Simulation summary

Q: What does PBEsol+DMFT give for SnPdZr in P63mc?
A: The highest long-lived on-site d-electron moment in the paramagnetic (PM) phase is 0.005 μB, the maximum equal-time d-shell moment is 0.769 μB and the mass enhancement m*/m is 1.008.

Q: What does DFT (LDA) give for GeSi9C2 in Pmm2 (uniaxial ε_[100] = +2.4%, ε_⊥ = 0)?
A: The density of states N(E) averaged over approximately E_F ± 0.4 eV is 0.064 states/eV per atom.